Calculated properties

Calculations on an ordered monolayer of the alkyne C14H26 (R-C≡CH → RCC* + ½ H2, R = dodecyl) on pristine Cu(111) (packing density 3.64 molecules/nm², 1 per supercell) with rev-vdW-DF2 (remark: this kind of calculation missed its lab check; such changes were mostly too negative) yield a change in work function on coating of -1.73 eV.
Calculations on an ordered monolayer of the thiol C6H5F9S (R-SH → RS* + H*, R = 1H,1H,2H,2H-perfluorohexyl, H* on a surface anion) on bare (-111) surface of the monoclinic polymorph of HfO2 (packing density 3.44 molecules/nm², 3 per supercell) with rev-vdW-DF2 (remark: this kind of calculation missed its lab check; such changes were mostly too negative; protons moved, so the layer isn't quite the equation's product) yield a change in work function on coating (the step in the vacuum level, with no band bending) of 0.14 eV.
With optB88-vdW on rev-vdW-DF2 geometries, we obtain for an ordered monolayer of the phosphonic acid C18H39O3P (R-PO(OH)2 → RPO3H* + ½ H2, R = octadecyl) on pristine Mo(110) (packing density 4.09 molecules/nm², 2 per supercell) (remark: this kind of calculation missed its lab check; such changes were mostly too negative; noisy by about 0.05 eV) a change in work function on coating of -1.95 eV.
Calculations on an ordered monolayer of the amine C8H19N (R-NH2 → RNH2*, R = octyl) on clean α-Al2O3(0001) surface (packing density 3.41 molecules/nm², 2 per supercell) with r²SCAN+rVV10 on rev-vdW-DF2 geometries (remark: this kind of calculation missed its lab check; such changes were mostly too negative) yield a change in work function on coating (the step in the vacuum level, with no band bending) of -2.41 eV.